{"compound": "zinc-blende Ge₀.₅Si₀.₅", "system": "vanadium-for-silicon substitution, 300 K, relaxation time approx., ordered approximant, 1e20 defects/cc, each with charge -1 and 2 unpaired e⁻, excl. free-carrier scattering", "method": "r²SCAN + T-matrix and Boltzmann transport", "remark": "this method missed its lab check on dopants that give free carriers; leaves out scattering by the defect's spin or reorientation; the real, disordered material conducts heat much less well", "ν at 50% cumulative κL [THz]": 1.6, "phonon mean free path Λ corresponding to a normalized cumulative thermal conductivity of 50% [nm]": 680}
{"compound": "corundum-type gallium oxide", "system": "phosphorus-for-gallium substitution (P_Ga), defect charge q = 0, n_def = 1 × 10^20 cm^-3, T = 300 K, RTA solution", "method": "r²SCAN + T-matrix and Boltzmann transport", "remark": "this method missed its lab check", "ν at 50% cumulative κL [THz]": 2.5, "phonon mean free path Λ corresponding to a normalized cumulative thermal conductivity of 50% [nm]": 67}